Within harmonic transition-state theory on r2SCAN+rVV10//rev-vdW-DF2, CH₃CHO(ads) → CH₃CO(ads) + H(ads) on the Pt(111) surface (remark: the same calculation in rev-vdW-DF2 missed its lab check on barriers) is found to have a log10 of the rate constant of the forward reaction in s⁻¹ at 200 °C of 11.9, a log10 of the rate constant of the forward reaction in s⁻¹ at 300 °C of 12.1, a log10 of the rate constant of the forward reaction in s⁻¹ at 400 °C of 12.2, a log10 of the backward rate constant in site⁻¹ s⁻¹ at 300 °C and unit coverages of 1.7 and a reactive sticking coefficient at 300 °C (log10) of 0.0. Pt migration by the vacancy mechanism in HfC (space group Fm-3m) (on C's site, paired with a vacancy of C) was studied in r²SCAN (remark: this method missed its lab check), where its diffusion activation energy at constant vacancy concentration equals 3.88 eV. Within HSE, the Ge_Si–Hf_Si complex in β-silicon nitride (space group P6₃/m, #176) (ground-state configuration in each charge state) (remark: the pair may not be bound; not checked against measurements) is found to have a lowest principal value of the force dipole tensor at defect charge q = 0 (positive when it dilates the crystal) of 19.5 eV, a P2 (q = 0), elastic dipole tensor eigenvalue with P1 ≤ P2 ≤ P3 (positive for expansion) of 27.1 eV and a highest principal component of the elastic dipole tensor, P_max (charge state 0, positive for expansion of the host) of 31.6 eV. Within RPBE//rev-vdW-DF2, the reaction SiH₃Cl* → SiH₃* + Cl* on Ni-terminated δ-Ni₂Si(100) (axes b < a < c) precovered with 2.9 PF₃ per nm² (slab cell with a surface area of 1.05 nm²) (remark: an adsorbed state may be short-lived; it may split as it lands; the barrier may be too high, as the path starts above the reactants' lowest state; the layer rearranges into a higher form than its reference, and a lower one may exist) is found to have an activation energy from the adsorbed reactant of 0.96 eV. Zinc at the boron position in cubic AsB (charge -1) was studied in PBEsol (partly with r2SCAN force constants) + T-matrix (remark: not checked against measurements), where its lowest frequency of resonant phonon scattering, identified from phase shifts, sharp or broad equals 3.3 THz. Within RPBE//rev-vdW-DF2, C₂H₂ on Rh(100) (remark: the same calculation in rev-vdW-DF2 missed its lab check) is found to have an E_ads (negative if bound) of -2.56 eV and a formation energy (reference species: CH₄(g), H₂(g)) of 1.98 eV. The reaction Al-N + H2 → Al-H + H-N of one molecule with one Al-N bond in amorphous Al3O3N (at one 1.89 Å bond picked as typical, with the attacked Al bonded to 1 O and 3 N, and the leaving N to 4 Al at angles of 82°, 88° and 114° to the bond, at the transition state) was studied in r2SCAN+rVV10 (remark: a learned potential made the glass; other bonds change too; the attacked bond doesn't fully break), where its Al···N separation of the attacked centre and the leaving atom equals 1.94 Å, its Al···H separation of the attacked centre and the guest molecule's attacking atom equals 2.31 Å, its H–H separation between the attacking and transferring atoms of the molecule equals 1.10 Å and its distance between the leaving-group nitrogen and the transferring hydrogen equals 1.15 Å. Within HSE06-D3(BJ)//r2SCAN+rVV10, the reaction CH3* + H* → CH4(g) (recombinative desorption) at an atom of a step's edge and a top atom bonded to it (C-CH3 and Si-H) on 4H-SiC(0001) with single-bilayer steps and hydrogen passivation everywhere but the reaction site (in-plane supercell area 2.62 nm²) (remark: not checked against measurements) is found to have a ΔE_rxn (separated products) of 1.94 eV. Within optB88-vdW on rev-vdW-DF2 geometries, an ordered monolayer of the phosphonic acid C11H25O3P (R-PO(OH)2 → RPO3H* + ½ H2, R = undecyl) on bare Ir(111) (3.93 molecules per nm², 1 per cell) (remark: not checked against measurements; a thicker slab probably binds a little more strongly) is found to have a grafting energy per molecule from the vapour onto the ungrafted surface (favourable when negative) of -2.59 eV. Within r²SCAN, Na migration by the interstitial mechanism in Ta4N5 (space group I4/m) is found to have a Bader charge on Na in the most stable configuration of 0.82 e, a local magnetic moment on Na in the most stable configuration of 0 μB, a defect relaxation volume in the ground state of 5.4 Å^3 and a shortest Na-N distance in the lowest-energy state of 2.21 Å. An O atom (bonded to 2 Ga and 1 Zn; 3.48 Å from the defect) at interstitial H (charge +1; as a hydroxyl; nearest metals Zn at 2.3 Å, Zn at 2.4 Å, Zn at 2.4 Å, Ga at 2.6 Å and Zn at 3.1 Å) in amorphous oxide of Ga and Zn in the atomic ratio 1:5 was studied in r²SCAN (remark: such values missed their lab check; a learned potential made the glass; includes a lasting rearrangement of the glass), where its ¹⁷O C_Q equals 4.80 MHz and its EFG asymmetry parameter η equals 0.63. The band of the wag of BH2 bonded to B (mixed with the wag of H bonded to two B; torsion of BH2 bonded to B; one mode per cell) at the reacting site after the step Si-H* + B2H6 → Si-B2H5* + H2 on H-saturated Si(100)-2×1 (two H per dimer, one on each Si) (1.2 nm² per periodic cell) was studied in rev-vdW-DF2 (remark: not checked against measurements; the product may have lower forms), where its infrared band strength per cell for out-of-plane polarisation equals 1.0 km/mol.